DFT results

crystal	space group	functional	remark	result
Pb7CdTe8	Pmmm, No. 47	PBEsol	without LO-TO splitting	top zone-centre optical mode 122 cm⁻¹
VTa2B2	P4/mbm, No. 127	PBEsol	-	C33 513.8 GPa; C44 237.8 GPa; Poisson's ratio (Voigt–Reuss–Hill average) 0.201; longitudinal acoustic velocity (polycrystalline average) 6.668 km/s; transverse wave speed c_T in a polycrystalline solid 4.079 km/s; elastic Debye temperature θ_D 594.7 K